Computed values

1. an In vacancy near the interface of Al2O3 on In-terminated InP(001), 0.2 Å into the InP from interface 1, the upper cation-terminated (001) face of InP against Al2O3, at a site bonded to 3 O + 2 P: HISS (remark: one site in one model; the defect moves or rebonds away from this site; includes a wider rearrangement of the stack; not converged with the cell's size; the same calculation in HSE06 missed its lab check) Fermi level position above the InP VBM where the stable charge state changes between +1 and -3 1.42 eV
2. an In dangling bond (backed by two P and one O) with Si in place of the In near the interface of HfO2 on In-terminated InP(001), 1.0 Å into the InP from interface 2, the lower cation-terminated (001) face of InP against HfO2: TASK (remark: one site in one model; the same calculation in HSE06 missed its lab check) Fermi level position above the InP VBM where the stable charge state changes between +2 and 0 1.59 eV